We ran r2SCAN on amorphous Si–C–N–H (33 at.% Si, 18 at.% C, 23 at.% N and 26 at.% H, ρ = 2.713 g/cm³) (remark: a learned potential made the glass) and found that its zero-frequency dielectric constant is 8.54.

We ran r2SCAN on amorphous Ta67Ge33 oxide (remark: a learned potential made the glass) and found that its zero-frequency dielectric constant is 12.7.

When amorphous Ga₀.₆₉Sn₀.₃₁O₁.₆₅₅ is calculated with r2SCAN (remark: a learned potential made the glass), the zero-frequency dielectric constant is 12.9.

We ran r2SCAN on amorphous LaZrOxNy (La:Zr = 80:20, O:N = 86:14) (remark: a learned potential made the glass) and found that its zero-frequency dielectric constant is 25.6.

We ran r2SCAN on amorphous Zr₀.₈₃Sc₀.₁₇O₁.₉₁₅ (remark: a learned potential made the glass) and found that its zero-frequency dielectric constant is 22.8.

We ran r2SCAN on amorphous Si63H37 at 1.960 g/cm³ (remark: a learned potential made the glass) and found that its zero-frequency dielectric constant is 11.1.

We ran r2SCAN on amorphous HfMgSiOxNy (Hf:Mg:Si = 63:22:15, O:N = 79:21) (remark: a learned potential made the glass) and found that its zero-frequency dielectric constant is 16.3.

We ran r2SCAN on amorphous Zn₀.₇₅Si₀.₂₅O₁.₂₅ (remark: a learned potential made the glass) and found that its zero-frequency dielectric constant is 10.3.

When amorphous Sn₀.₆₄Zr₀.₃Zn₀.₀₆O₁.₉₄ is calculated with r2SCAN (remark: a learned potential made the glass), the zero-frequency dielectric constant is 14.6.

We ran r2SCAN on amorphous Hf67Al21Ta12 oxide (remark: a learned potential made the glass) and found that its zero-frequency dielectric constant is 18.2.

We ran r2SCAN on amorphous Hf₀.₅₅Ta₀.₂₅Al₀.₂O₂.₀₂₅ (remark: a learned potential made the glass) and found that its zero-frequency dielectric constant is 17.0.

When amorphous Hf₀.₉Nb₀.₁O₂.₀₅ is calculated with r2SCAN (remark: a learned potential made the glass), the zero-frequency dielectric constant is 22.2.

We ran r2SCAN on amorphous Hf₀.₄₉Zr₀.₂₉Al₀.₂₂O₁.₈₉ (remark: a learned potential made the glass) and found that its zero-frequency dielectric constant is 19.1.

When amorphous Sn₀.₄Zn₀.₃₇Mg₀.₂₃O₁.₄ is calculated with r2SCAN (remark: a learned potential made the glass), the zero-frequency dielectric constant is 15.2.

We ran r2SCAN on amorphous Al53Si35Ca12 oxide (remark: a learned potential made the glass) and found that its zero-frequency dielectric constant is 7.30.

When amorphous Hf58Ti21Si11Y10 oxide is calculated with r2SCAN (remark: a learned potential made the glass), the zero-frequency dielectric constant is 18.4.